Computed values

1. α-quartz SiO2(0001) with 9.7 geminal OH groups per nm², etch step (*O)2SiF(OH) + HF(g) + HF(g) → (*O)SiF2(OH) + *OH + HF(g) (HF breaking the Si-O back bond, with a second HF as the proton's relay), surface area of 1.44 nm² per cell: rev-vdW-DF2//r2SCAN+rVV10 (remark: r2SCAN+rVV10 missed its lab check on barriers; a higher saddle may lie on the way; the saddle may be that of another motion) energy barrier from the adsorbed state 1.67 eV, saddle-point energy relative to the separated reactants 0.57 eV, reverse activation barrier relative to the adsorbed products 1.07 eV, overall activation energy with desorption included, taken as the largest climb from any state to a later one 1.73 eV
2. Si(111) with one H bonded to every outermost Si atom, etch step (*Si)SiCl3 + HCl(g) → *SiH + SiCl4(g) (HCl breaking the last Si-Si back bond; once the site has reacted with 2 HCl), surface area of 1.15 nm² per cell: ωB97M-V//r2SCAN+rVV10 with a CCSD(T) cluster correction (remark: r2SCAN+rVV10 missed its lab check on barriers; a higher saddle may lie on the way; other bonds change too) energy barrier from the adsorbed state 1.99 eV, saddle-point energy relative to the separated reactants 1.81 eV, reverse activation barrier relative to the adsorbed products 2.59 eV, overall activation energy with desorption included, taken as the largest climb from any state to a later one 1.99 eV